Calculated properties

Q: What does r2SCAN+U give for Cr₃TlO₈ [C2/m]?
A: The mean Bader basin volume (Tl) is 28.6 Å³, the mean Bader basin volume (Cr) is 7.4 Å³ and the mean Bader basin volume (O) is 15.8 Å³.

Task: estimate the r²SCAN result for In₃ZrY₂ [P4/mmm].
Answer: mean Bader basin volume (Y) 18.4 Å³, mean Bader basin volume (Zr) 19.4 Å³ and mean Bader basin volume (In) 30.5 Å³

Task: estimate the r²SCAN result for Rh4CuGe2 [R-3m].
Answer: mean Bader basin volume (Rh) 16.2 Å³, mean Bader basin volume (Cu) 9.7 Å³ and mean Bader basin volume (Ge) 12.1 Å³

Q: What does r²SCAN give for IrRhNiCr [Pmm2]?
A: The mean Bader basin volume (Cr) is 9.4 Å³, the mean Bader basin volume (Ni) is 10.3 Å³, the mean Bader basin volume (Rh) is 15.2 Å³ and the mean Bader basin volume (Ir) is 16.7 Å³.

Task: estimate the r²SCAN result for SrCd2 [Imma].
Answer: mean Bader basin volume (Sr) 22.0 Å³ and mean Bader basin volume (Cd) 32.5 Å³

Task: estimate the r2SCAN+rVV10 result for C8H8N2O4 [P-1].
Answer: mean Bader basin volume (C) 9.0 Å³, mean Bader basin volume (H) 5.5 Å³, mean Bader basin volume (O) 15.3 Å³ and mean Bader basin volume (N) 10.0 Å³

Task: estimate the r²SCAN result for Zn₂FeV [I4/mmm].
Answer: mean Bader basin volume (V) 11.4 Å³, mean Bader basin volume (Fe) 13.4 Å³ and mean Bader basin volume (Zn) 14.0 Å³

Task: estimate the r²SCAN result for AcTl3 [Pm-3m].
Answer: mean Bader basin volume (Ac) 27.7 Å³ and mean Bader basin volume (Tl) 32.1 Å³

Task: estimate the r²SCAN result for TiVH4 [P4/mmm].
Answer: mean Bader basin volume (Ti) 9.6 Å³, mean Bader basin volume (V) 9.9 Å³ and mean Bader basin volume (H) 5.4 Å³

Task: estimate the r2SCAN+rVV10 result for In₂NaRbI₆ [R3].
Answer: mean Bader basin volume (Rb) 30.8 Å³, mean Bader basin volume (Na) 11.4 Å³, mean Bader basin volume (In) 23.6 Å³ and mean Bader basin volume (I) 53.6 Å³

Q: What does r2SCAN+rVV10 give for SnMg₃Cs₂As₄ [Cm]?
A: The mean Bader basin volume (Cs) is 38.7 Å³, the mean Bader basin volume (Mg) is 7.2 Å³, the mean Bader basin volume (Sn) is 25.7 Å³ and the mean Bader basin volume (As) is 43.2 Å³.

Q: What does r²SCAN give for Sc2Zn2In [Cmmm]?
A: The mean Bader basin volume (Sc) is 12.7 Å³, the mean Bader basin volume (Zn) is 20.3 Å³ and the mean Bader basin volume (In) is 30.2 Å³.

Task: estimate the r²SCAN result for MnPS [Pmn2₁].
Answer: mean Bader basin volume (Mn) 10.9 Å³, mean Bader basin volume (P) 19.8 Å³ and mean Bader basin volume (S) 21.5 Å³

Q: What does r2SCAN+U+rVV10 give for MoTl₂Br₆ [I4/m]?
A: The mean Bader basin volume (Tl) is 30.8 Å³, the mean Bader basin volume (Mo) is 13.7 Å³ and the mean Bader basin volume (Br) is 32.8 Å³.

Task: estimate the r²SCAN result for CaAcAl3O7 [Cmm2].
Answer: mean Bader basin volume (Ca) 12.6 Å³, mean Bader basin volume (Al) 3.5 Å³, mean Bader basin volume (Ac) 21.5 Å³ and mean Bader basin volume (O) 16.7 Å³

Q: What does r2SCAN+U+rVV10 give for TiPb₂CsCl₈ [P1̄]?
A: The mean Bader basin volume (Cs) is 36.9 Å³, the mean Bader basin volume (Pb) is 24.7 Å³, the mean Bader basin volume (Ti) is 9.4 Å³ and the mean Bader basin volume (Cl) is 31.3 Å³.

Q: What does r²SCAN give for InSr₂TeO₆ [P2₁/c]?
A: The mean Bader basin volume (Sr) is 16.5 Å³, the mean Bader basin volume (In) is 11.8 Å³, the mean Bader basin volume (Te) is 10.6 Å³ and the mean Bader basin volume (O) is 14.0 Å³.

Task: estimate the r²SCAN result for MoWTa [Fmm2].
Answer: mean Bader basin volume (Ta) 15.6 Å³, mean Bader basin volume (W) 17.4 Å³ and mean Bader basin volume (Mo) 16.2 Å³

Q: What does r2SCAN+rVV10 give for La5Ge2Te2 [Cmce]?
A: The mean Bader basin volume (La) is 25.5 Å³, the mean Bader basin volume (Ge) is 32.6 Å³ and the mean Bader basin volume (Te) is 42.8 Å³.

Task: estimate the r²SCAN result for Pt₆CoMo [C2/m].
Answer: mean Bader basin volume (Mo) 12.0 Å³, mean Bader basin volume (Co) 10.1 Å³ and mean Bader basin volume (Pt) 16.1 Å³

Task: estimate the r²SCAN result for AuCoFe₂N [P4/mmm].
Answer: mean Bader basin volume (Fe) 9.6 Å³, mean Bader basin volume (Co) 10.1 Å³, mean Bader basin volume (Au) 19.9 Å³ and mean Bader basin volume (N) 8.6 Å³

Task: estimate the r²SCAN result for KSbF₆ (potassium antimony hexafluoride) [P4₂/mcm].
Answer: mean Bader basin volume (K) 20.5 Å³, mean Bader basin volume (Sb) 8.1 Å³ and mean Bader basin volume (F) 16.9 Å³

Q: What does r2SCAN+rVV10 give for C₇H₂F₄N₂O [P2₁/c]?
A: The mean Bader basin volume (C) is 7.6 Å³, the mean Bader basin volume (H) is 2.3 Å³, the mean Bader basin volume (O) is 17.9 Å³, the mean Bader basin volume (N) is 14.5 Å³ and the mean Bader basin volume (F) is 15.5 Å³.

Task: estimate the r2SCAN+rVV10 result for ScCuRaSe₃ [Cmcm].
Answer: mean Bader basin volume (Ra) 29.4 Å³, mean Bader basin volume (Cu) 13.8 Å³, mean Bader basin volume (Sc) 10.9 Å³ and mean Bader basin volume (Se) 31.1 Å³